{"compound": "Zr2MoGe6", "space_group": "C222", "system": "(001) surface, 20.6 Å film", "method": "HSEsol", "calculated bandgap energy [eV]": 0.00}
{"compound": "monoclinic IrZr2P", "space_group": "P2_1/m, No. 11", "system": "(0 0 1) surface, 14.1 Å thick", "method": "HSE06", "calculated bandgap energy [eV]": 0.00}